Ga₄AlAs₅ (space group Cm, #8), +1% strain applied along the [010] axis | PBE | direction-averaged hole mass mh (harmonic mean): 0.069 mₑ | E(ε) − E(0): 0.775 meV per atom | axial stress under uniaxial loading (tensile positive): 1.034 GPa
paraelectric LN, ε_biax = -3% in the (0001) plane | PET-OMat-S (machine-learned potential) | E(ε) − E(0): 17.18 meV per atom | average in-plane stress (tensile positive): -8.794 GPa